Calculated properties

Formula	Theory	Remark	Result
SiO2(110) (I-42d)/ferroelectric orthorhombic ZrO2(100) junction	r²SCAN+rVV10	-	interfacial work of separation 3.12 J m⁻²; shortest interatomic distance across the interface 1.64 Å; dipole-induced potential shift at the interface 1.40 eV
phase III KNO3(11-20)/hexagonal MoS2(0001) junction	r²SCAN+rVV10	-	interfacial work of separation 0.22 J m⁻²; shortest interatomic distance across the interface 3.06 Å; dipole-induced potential shift at the interface -0.04 eV
Pb(111)/SrF2(111)	r²SCAN+rVV10 with HSE06 band edges	-	n-type Schottky barrier height 3.48 eV
fcc Au(111)/wurtz-stannite Cu2ZnSiS4(110) junction	r²SCAN+rVV10	-	shortest interatomic distance across the interface 2.52 Å; dipole-induced potential shift at the interface 0.46 eV
AlAs/Al0.625Ga0.375As on GaAs(110)	HSE06+SOC	-	conduction band discontinuity ΔE_c (positive if higher in Al0.625Ga0.375As) 0.201 eV; valence band discontinuity ΔE_v (positive if higher in AlAs) -0.218 eV; theoretical E_g(AlAs) 1.969 eV; theoretical E_g(Al0.625Ga0.375As) 1.952 eV
Cmcm TiSi2(010) on Pa-3 FeS2(100)	r²SCAN+rVV10	this method failed a lab check: work of separation	interfacial work of separation 2.21 J m⁻²
Mg0.1875Zn0.8125O/ZnO on Cd0.0625Zn0.9375O(0001)	HSE06+SOC	this method failed a lab check: barrier for holes	valence band discontinuity ΔE_v (positive if higher in Mg0.1875Zn0.8125O) -0.124 eV
Im-3m Mo(110) on Fd-3m Si(110)	r²SCAN+rVV10	-	shortest interatomic distance across the interface 2.42 Å; dipole-induced potential shift at the interface -0.15 eV